ZnIn$_{2}$SnP$_{4}$ [No. 121] by DFT-PBEsol (remark: doubtful) -> total (electronic + ionic) dielectric constant 14.7
NiCu$_{2}$Zn [No. 225] by DFT-HSE06 -> calculated energy band gap 0.00 eV
SrZnCdF$_{6}$ [No. 149], +2% biaxial strain in the (0001) plane by DFT-PBEsol (remark: without LO-TO splitting) -> maximum zone-center phonon frequency (no LO-TO splitting) 413 cm^-1
Ag1 O4 Se1 [P-1] by OFR2 -> E$_{f}$ -0.41 eV atom⁻¹